Computed values

Calculations on a surface Hf atom (bonded to 5 O, and to F of the adsorbate; 1.7 Å below the adsorbate-free surface's top heavy atom) beside reacted HF (split into F (on Hf) and H (on O)) on clean amorphous HfO2 (coverage 0.84 per nm²) with r2SCAN ΔSCF on r2SCAN+rVV10 geometries (remark: its lab check passed, but had no case like this; one small patch, and a learned potential made the glass; other products may be lower; less sure for a transition metal in a compound) yield a Hf 4f7/2 core-level shift with respect to the substrate line of 0.32 eV, an initial-state contribution to the Hf 4f7/2 core-level shift relative to the substrate peak of 0.05 eV and a final-state component of the Hf 4f7/2 CLS (referenced to the substrate line) of 0.27 eV.